First-principles data

When a neutral nickel vacancy defect in CeNiSb2 (P4/nmm, no. 129) (32-atom cell) is calculated with r2SCAN, the near-Fermi-level density of states (DOS, window half-width ≈ 0.4 eV) is 1.865 states/eV per atom. We ran N12 on Ca5Ir2Bi (Fmmm, no. 69) and found that its near-Fermi-level density of states (DOS, window half-width ≈ 0.4 eV) is 0.468 states/eV per atom.